monoclinic CdZn$_{5}$S$_{5}$Se in No. 8, neutral Se antisite on the S site (site 3 of 5), 36-atom cell, from the pure elements / hybrid DFT (HSE06) (remark: doubtful: it includes the strain energy of another functional's geometry) / formation energy 0.2 eV
calcium titanate-type MgAl$_{2}$O$_{4}$, Ni dopant on an Al site, 1 in 20 / hybrid DFT (HSE06) / substitution energy 5.2 eV
MoSi2-type Au$_{2}$Al in No. 139, Cr dopant on an Al site, 1 in 9 / hybrid DFT (HSE06) / density of states within about 0.4 eV of the Fermi level 0.222 states/eV per atom / spin polarisation near the Fermi level 5.45 % / net spin moment of the cell 3.721 μB / largest spin moment on one atom 3.807 μB
rhombohedral ordered CdS$_{0.6}$Te$_{0.4}$ (11$\bar{2}$0) surface in No. 160, 8.6 Å film / Stillinger-Weber (force field) / surface energy 0.7 J/m²
Hf2Zn in I4/mmm, (100) surface, 6.4 Å film / DFT (r2SCAN) / surface energy 2.1 J/m²
trigonal IrAl$_{6}$Si$_{2}$ in No. 157, Ag dopant on an Ir site, 1 in 6 / DFT (LDA) (remark: doubtful) / density of states within about 0.4 eV of the Fermi level 0.282 states/eV per atom
tetragonal Cd$_{2}$Hg$_{2}$ZnTe$_{5}$ (100) surface in No. 119, 6.8 Å film / SevenNet-l3i5 (machine-learned potential) / surface energy 0.2 J/m²
tetragonal IrCoPtAl (110) surface in No. 99, 3.9 Å film / HISS / calculated band gap 0.0 eV